When Nb (110) [Im-3m] deposited on Na3As (0001) [P63/mmc] is calculated with r²SCAN+rVV10 with HSE06 band edges (remark: this method failed a lab check: a barrier's change between two metals on one substrate), the barrier height ΦBn is -0.242 eV and the barrier height ΦBp is 0.958 eV.
We ran r²SCAN+rVV10 on Mg (0001) [P63/mmc]/ScPtSb (100) [F-43m], lattice match 3 (remark: this method failed a lab check: work of separation) and found that its interface separation energy is 1.60 J m-2.